Simulation summary

| formula | space group | system | theory | result |
|---|---|---|---|---|
| brucite MgH2O2 | #164 | -0.5% [11-20] uniaxial strain | PBE+rVV10L | E_strained − E_unstrained 0.153 meV per atom; stress along the uniaxial loading direction (positive for tension) -0.742 GPa |
| rock-salt LiCl | Fm-3m | +3% biaxial strain in the (110) plane | LDA | E_strained − E_unstrained 7.363 meV per atom; ⟨σ∥⟩ (tension positive) 2.448 GPa |
| zinc-blende ZnTe | - | +1.5% equibiaxial strain in (001) | Stillinger-Weber (force field) | E_strained − E_unstrained 2.787 meV per atom; ⟨σ∥⟩ (tension positive) 1.063 GPa |
| α-Sn | - | ε_biax = +1% in the (001) plane, all other strains zero | PET-OMAD-S (machine-learned potential) | E_strained − E_unstrained 2.017 meV per atom; ⟨σ∥⟩ (tension positive) 0.876 GPa |